Compound & Symmetry & Theory & Interband imaginary permittivity ε″ at 0.5 eV & Interband imaginary permittivity ε″ at 0.75 eV & Interband imaginary permittivity ε″ at 1 eV & Interband imaginary permittivity ε″ at 1.25 eV & Interband imaginary permittivity ε″ at 1.5 eV & Interband imaginary permittivity ε″ at 2 eV \\
\hline
orthorhombic NdPdGe$_{2}$ & Cmcm, #63 & r2SCAN meta-GGA & 45 & 42 & 33 & 26 & 16 & 17 \\